DFT results

Compound; Space group; Functional; Result
C11H13CrNO5S; P-1; r2SCAN+rVV10; "average Bader charge of N -1.29 e; average Bader charge of H 0.10 e; average Bader charge of Cr 1.25 e; average Bader charge of C 0.44 e; average Bader charge of O -1.23 e; average Bader charge of S 0.06 e"
Sr₃Pt₂Ga₉; Immm; r2SCAN meta-GGA; "average Bader charge of Sr 1.34 e; average Bader charge of Pt -1.30 e; average Bader charge of Ga -0.16 e"
In₃Te; Imma; r2SCAN+rVV10; "average Bader charge of In 0.24 e; average Bader charge of Te -0.72 e"
Tl₂CeCu₂S₄; C2/m; r2SCAN meta-GGA; "average Bader charge of Tl 0.63 e; average Bader charge of Ce 1.90 e; average Bader charge of Cu 0.49 e; average Bader charge of S -1.03 e"
ZnVO₃F; P2₁/m; r2SCAN meta-GGA; "average Bader charge of Zn 1.47 e; average Bader charge of V 2.35 e; average Bader charge of O -1.02 e; average Bader charge of F -0.76 e"
SrAuIn; P6̄m2; r2SCAN meta-GGA; "average Bader charge of Sr 1.41 e; average Bader charge of Au -1.21 e; average Bader charge of In -0.20 e"
Na3Ce2YSe6; C2/m; r2SCAN+rVV10; "average Bader charge of Na 0.86 e; average Bader charge of Ce 1.80 e; average Bader charge of Y 1.97 e; average Bader charge of Se -1.36 e"
Na₄Ag₂AsP; Amm2; r2SCAN meta-GGA; "average Bader charge of Na 0.82 e; average Bader charge of Ag -0.29 e; average Bader charge of As -1.34 e; average Bader charge of P -1.35 e"
Hf₃Zr₄TaN₈; R3̄m; r2SCAN meta-GGA; "average Bader charge of Hf 2.12 e; average Bader charge of Zr 1.89 e; average Bader charge of Ta 1.99 e; average Bader charge of N -1.99 e"
LuO(IO3); Pca21; r2SCAN+rVV10; "average Bader charge of Lu 2.23 e; average Bader charge of I 2.73 e; average Bader charge of O -1.24 e"
TlSnVBr₆; P312; r2SCAN+U+rVV10; "average Bader charge of Tl 0.72 e; average Bader charge of Sn 1.37 e; average Bader charge of V 1.44 e; average Bader charge of Br -0.59 e"
Pb₂BiF₁₁; Ibam; r2SCAN meta-GGA; "average Bader charge of Pb 2.57 e; average Bader charge of Bi 2.40 e; average Bader charge of F -0.69 e"